Calculated properties

Task: estimate the r2SCAN result for the (112̄0) Pb₃Sb₄O₉ surface (space group No. 146).
Answer: surface formation energy 0.22 J m-2

Task: estimate the r2SCAN result for the (001) Ni₈BeGe₃ surface (space group No. 6) (spin-restricted).
Answer: surface formation energy 1.69 J m-2

Task: estimate the r2SCAN result for the (01-13) surface of Sc2MoC2Se (space group P-3m1).
Answer: surface formation energy 0.97 J m-2

Q: What does r2SCAN give for the (110) sillenite Bi₁₂TiO₂₀ surface?
A: The surface formation energy is 0.54 J m-2.

Q: What does r2SCAN give for the (011̄3) Ge₃Te₂Se surface (space group No. 156)?
A: The surface formation energy is 0.22 J m-2.

Task: estimate the r2SCAN+rVV10 result for the (111) surface of Cs4Te2Se3S (space group Pm).
Answer: surface formation energy 0.31 J m-2

Q: What does r2SCAN+rVV10 give for the (310) surface of NO2F (space group Cmc21)?
A: The surface formation energy is 0.11 J m-2.

Task: estimate the r2SCAN+rVV10 result for the (21̄1̄6) Bi₂PTe₃IBr₂ surface (space group No. 157).
Answer: surface formation energy 0.37 J m-2

Q: What does r2SCAN+rVV10 give for the (001) Nb₆PbTe surface (space group No. 129)?
A: The surface formation energy is 0.29 J m-2.

Q: What does r2SCAN give for the (011̄2) 1T-lithium titanium disulfide surface?
A: The surface formation energy is 0.54 J m-2.

Task: estimate the r2SCAN result for the (114) Ga₄SnSb₃ surface (space group No. 121).
Answer: surface formation energy 0.61 J m-2

Task: estimate the r2SCAN+rVV10 result for the (011̄3) KPrSnTe₃ surface (space group No. 156).
Answer: surface formation energy 0.40 J m-2

Task: estimate the r2SCAN result for the (110) Li₃Mn₃Sn₂ surface (space group No. 224).
Answer: surface formation energy 0.86 J m-2

Q: What does r2SCAN+rVV10 give for the (0001) Li₂MgB₂ surface (space group No. 166)?
A: The surface formation energy is 0.50 J m-2.

Q: What does r2SCAN give for the (101) CdZnSb₃As surface (space group No. 76)?
A: The surface formation energy is 0.43 J m-2.

Task: estimate the r2SCAN+rVV10 result for the (101̄1) Sr₂AuTe surface (space group No. 166).
Answer: surface formation energy 0.66 J m-2